Computed values

Q: What does HSE06 ΔSCF on r2SCAN+rVV10 geometries give for an N atom (bonded to 2 C and Al; accepting an H bond from O) of intact adsorbed Al(NMe2)3 on amorphous SiO2 with 4.1 OH per nm² (coverage 0.69 per nm²) (remark: its lab check passed, but had no case like this; one small patch, and a learned potential made the glass; the surface is metastable, as it has a lower form; at best metastable, as a reacted form is lower)?
A: The core-level N 1s binding energy (from the vacuum level of the adsorbate-free surface, calibrated to one measured line) is 404.04 eV.

Task: estimate the DFT (PBEsol) result for a free-standing 0.46 nm diameter [110] nanowire of CoAl (Pm-3m) (6 atoms per repeat, as Al3Co3) (remark: this method missed its lab check on elements' work functions; partly reconstructed from the ideal cut).
Answer: work function 4.13 eV

Task: estimate the transition-state theory on r2SCAN+rVV10 result for the reaction O-[C4H12NSi]* + MoCp2H2 → O-MoH(C5H5)2* + [C4H12NSi]H (MoCp2H2 = bis(cyclopentadienyl)dihydridomolybdenum) at a full inhibitor layer of bis(dimethylamino)dimethylsilane (bound by SiMe2(NMe2)2 + H* → SiC4H12N* + C2H7N; 1.8 per nm²), less one molecule per cell, on OH-terminated amorphous Al$_{2}$O$_{3}$ (7.2 OH nm⁻²) (1.11 nm² periodic slab, gas held at 10 Pa) (remark: not checked against measurements; from a constrained structure, not a true saddle; one patch of a glass that a learned potential made; the slab has a lower form; with estimated vibrations).
Answer: log10 of the prefactor of the reaction from the adsorbed state in s⁻¹ (250 °C) 11.5 and log10 of the rate constant of the reaction from the adsorbed state in s⁻¹ (250 °C) -18.6

Task: estimate the r2SCAN+rVV10 with HSE06 band edges result for N$_{i}$ in InSb-I (atoms exchanged with reservoirs of the pure elements) (remark: an unsure finite-size correction; a lower state may be missing; not checked against measurements).
Answer: formation energy with Fermi level in mid gap 2.84 eV and most stable charge with Fermi level in mid gap 0.00 e

Q: What does transition-state theory on CCSD(T)//PBE0-D3(BJ) give for the gas-phase reaction AlCl2(OEt) → AlCl2(OH) + C2H4 (remark: not checked against measurements)?
A: The log10 of the high-pressure rate constant in s⁻¹ (200 °C) is -16.2, the log10 of the high-pressure rate constant in s⁻¹ (300 °C) is -11.1 and the log10 of the high-pressure rate constant in s⁻¹ (400 °C) is -7.4.

Task: estimate the r2SCAN+rVV10 result for a Si dangling bond (backed by three Si, a centre of the Pb family) near the interface of Si4O5N2 on Si(001) (0.9 Å into the Si from interface 1, total charge 0, reaction: Si• + HF → Si-F + H) (remark: one path at one site in one model; the released atom ends up bonded, not free; not checked against measurements).
Answer: reaction energy (final less initial state) -0.62 eV

Task: estimate the RPBE//r2SCAN+rVV10 result for the reaction Zr* + 4 F* + 2 Hhfac(g) → ZrF2(hfac)2(g) + 2 HF(g) at the added Zr atom (originally bonded to 6 F) on β-ZrF4(100) with one added ZrF4 unit (1.54 nm² cell) (remark: r2SCAN+rVV10 missed its lab check on which materials etch).
Answer: overall reaction energy per atom removed 0.21 eV

Task: estimate the r2SCAN meta-GGA result for ZrO$_{2}$ in the tetragonal P42/nmc structure with La replacing 6.25% of the cations, charge-balanced by vacancies on 1.56% of the O sites (in-plane cell vectors of the polar phase's (111) plane scaled by -2% biaxial strain, own orientation of lowest energy, one special quasi-random Zr$_{30}$La$_{2}$O$_{63}$ cell) (remark: the same calculation in r2SCAN+rVV10 missed its lab check; the tetragonal cell is distorted, and is tetragonal only on average; functionals disagree widely).
Answer: mean static permittivity (at fixed strain) 50.2, static permittivity normal to the film (at fixed strain, with its fourfold axis at about 55° to the film's normal) 63.5, lowest principal static permittivity (at fixed strain) 20.5, middle principal static permittivity (at fixed strain) 46.9 and highest principal static permittivity (at fixed strain) 83.1

Task: estimate the LC-ωPBE-D3(BJ)/SMD//B3LYP-D4 with no outer waters and a literature proton hydration energy result for the aqueous-phase deprotonation [Ce(H$_{2}$O)$_{8}$]³⁺ → [Ce(OH)(H$_{2}$O)$_{7}$]²⁺ + H⁺ (remark: the same calculation in ωB97M-V/SMD missed its lab check; the method's mean absolute error on like measurements is 4.1 log units).
Answer: pKa at 25 °C 9.7

Task: estimate the PBE0-D3(BJ)//ωB97X-D3(BJ) result for the gas-phase dissociation C2F3 → C2F2 + F (parent molecule: trifluorovinyl radical) (remark: not checked against measurements).
Answer: bond dissociation energy at 0 K 3.33 eV

Task: estimate the binary-encounter-Bethe (BEB) theory on Hartree-Fock orbitals with an ωB97M-V threshold result for gaseous PPhCl2 (name: dichloro(phenyl)phosphine) (remark: not checked against measurements).
Answer: peak total electron-impact ionization cross section 21.1 Å² and electron energy at the peak of the ionization cross section 72 eV

Q: What does ωB97M-V/SMD//B3LYP-D4 give for HF-induced splitting of Si(OH)$_{3}$-NHCH$_{3}$ (SiCN model cluster) at its Si–N bond under aqueous conditions (3 additional explicit water molecules, 1 M etchant, associative mechanism) (remark: this method missed its lab check)?
A: The Gibbs energy of the reactant complex relative to the separated reactants (25 °C) is -7.4 kJ/mol, the Gibbs energy of the first transition state relative to the separated reactants (Si-F forms, 25 °C) is 0.0 kJ/mol, the Gibbs energy of the intermediate relative to the separated reactants (adduct, 25 °C) is -54.2 kJ/mol, the Gibbs energy of the second transition state relative to the separated reactants (Si-N breaks, 25 °C) is -33.1 kJ/mol and the Gibbs energy of the product complex relative to the separated reactants (25 °C) is -63.7 kJ/mol.

Q: What does rev-vdW-DF2 give for the reaction MoBr2* → MoBr* + Br* on Mo(110) (remark: the barrier may be too low, as DFT didn't follow the whole path)?
A: The Mo-Br distance in the transition state (breaking bond) is 3.33 Å, the magnitude of the transition state's imaginary frequency (rigid slab) is 60 cm-1, the net Bader charge on the adsorbate in the transition state is -0.94 e and the zero-point correction to the forward barrier is -0.01 eV.

Q: What does r2SCAN+rVV10 give for wurtzite AlN with Hf on 6.25% of the cation sites and compensating vacancies on 2.08% of the cation sites ((0001) film at -1% biaxial strain, one quasi-random Al44Hf3N48 cell, single domain)?
A: The clamped-ion piezoelectric constant e33 is -0.50 C/m², the internal-strain part of the piezoelectric constant e33 is 1.99 C/m² and the clamped-ion elastic constant C33 is 474 GPa.

Task: estimate the ωB97M-V//ωB97X-D3(BJ) result for gaseous BCl2(AsH3) (name: (arsine)dichloroboron).
Answer: root-mean-square radius of the orbital emptied by vertical ionization 2.0 Å

Q: What does DFT (PBEsol) give for the band of the symmetric Hf-Cl stretch of Cl bonded to Hf (one mode per cell) at the reacting site after the step Ge-H* + HfCl4 → Ge-HfCl3* + HCl on H-terminated Ge(111) (one H per surface Ge atom) (A$_{cell}$ = 1.2 nm²) (remark: the product may have lower forms)?
A: The harmonic wavenumber is 380 cm-1.